Computed values

* CoPt3 (space group Pm-3m), +0.75% uniaxial strain along [110]: MACE-MPA-0 (machine-learned potential) energy relative to the unstrained cell 0.653 meV/atom, uniaxial stress, positive in tension 1.865 GPa